DFT results

compound; symmetry; method; conduction-band effective mass [mₑ]
NaInSe2; R-3m; LDA; 0.32